Simulation summary

monoclinic Co₃Pd₂Ni₃ [Pm], +2% biaxial strain in the (001) plane by PBE+D2 → near-Fermi-level density of states (DOS, window half-width ≈ 0.2 eV) 1.287 states/eV per atom, spin polarization near EF -75.61 %, largest on-site spin moment 1.956 μ_B
orthorhombic HgZn₂S₂Se [Imm2] by PW91 → volume per atom 24 Å^3/atom
TaMo [Pm-3m] by PBEsol → c44 75.02 GPa, isotropically averaged Drude plasma energy 8.129 eV, ρ × λ (directional average) 6.701 10⁻¹⁶ Ω m², νH 0.336, longitudinal sound velocity vl (polycrystalline) 5.101 km s⁻¹, aggregate shear-wave velocity VS 2.533 km s⁻¹
fcc Ag by GFN1-xTB (tight binding) → bulk modulus B0 112 GPa [expt.: bulk modulus 100.7 GPa (300 K)]
trigonal CaCdZnSe₃ [P3m1] by PBEsol (remark: without LO-TO splitting) → maximum zone-center phonon frequency (no LO-TO splitting) 251 cm-1
trigonal Nb₂TiC₃ [P3̄m1] by PET-MAD-S 1.6 (machine-learned potential) → lowest ω_opt(Γ) (< 0 if imaginary) 121.7 cm-1
rhombohedral CuZn₄O₅ [R3m] by PBE → net magnetization 0.1 μ_B/atom
PtTeSe [P3m1] by LDA → ΔHf -0.4 eV per atom
cubic Ba₂ZrSnO₆ [Fm3̄m] by LDA → volume per atom 14 Å^3/atom
2H-SiC [P63mc], +0.8% biaxial strain in the (10-10) plane by PBE+D3 → mh* (harmonic average over directions) 0.680 m_e, energy relative to the unstrained structure 2.205 meV atom⁻¹, avg. in-plane stress (+ = tension) 4.273 GPa [expt.: unstrained SiC (4H, P63mc): hole mass 1 m_e (density-of-states)]
cubic InN [F4̄3m], -3% biaxial strain in the (001) plane by PBE+D3(BJ) → energy relative to the unstrained structure 12.37 meV atom⁻¹, avg. in-plane stress (+ = tension) -4.306 GPa
monoclinic Pt₂Ni₂SiGe₃ [Pm], +0.5% uniaxial strain along [001] by PBEsol → volume per atom 14 Å^3/atom
Ti3Mo3Co7 [R3m] by MACE-MPA-0 (machine-learned potential) → ΔHf -0.2 eV per atom
monoclinic ZrTi₃Ge₄Si₄ [C2], +1% uniaxial strain along [001] by r2SCAN → maximum first-shell bond length around titanium 3.344 Å, average transverse strain -0.210 %
HfNbN2 [P-6m2] by PBEsol (remark: without LO-TO splitting) → maximum zone-center phonon frequency (no LO-TO splitting) 647 cm-1
cubic GeSnO₃ [Pm3̄m] by PBE → theoretical Eg (direct) 2.442 eV
trigonal RbAu₃NI [P3m1] by PBEsol → volume per atom 28 Å^3/atom
orthorhombic MgSn₂O₅ [Cmcm], -1% uniaxial strain along [010] by rigid-ion Morse (force field) → volume per atom 13 Å^3/atom
tetragonal CoAgAl₂ [P4/mmm] by LDA → near-Fermi-level density of states (DOS, window half-width ≈ 0.2 eV) 0.371 states/eV per atom, mean Fermi speed 5.847 10⁵ m/s, spin polarization near EF -0.86 %, largest on-site spin moment 0.483 μ_B
orthorhombic GaAl₄P₅ [Imm2], -1% uniaxial strain along [010] by PBE0@PBE → theoretical E_gap 2.8 eV
rhombohedral In₂Al₃P₂As₃ [R3m], at 4 GPa by GFN1-xTB (tight binding) → lowest ω_opt(Γ) (< 0 if imaginary) -25.21 cm-1
tetragonal Co₂Pd₃Si₁₀ [I4/mmm] by SevenNet-l3i5 (machine-learned potential) (remark: doubtful: it relaxed to a cell whose proportions differ from the given one's by over 8%) → c44 15.38 GPa
rhombohedral SnSiGe₂ [R3m] by PBEsol → a-axis length 4.117 Å, cell parameter along the c axis 40.50 Å, ρ_calc 4.895 g/cm^3, mean nearest-neighbour distance 2.476 Å
tetragonal CaCdMo₂O₈ [I4̄], -1% biaxial strain in the (100) plane by SevenNet-l3i5 (machine-learned potential) → volume per atom 13 Å^3/atom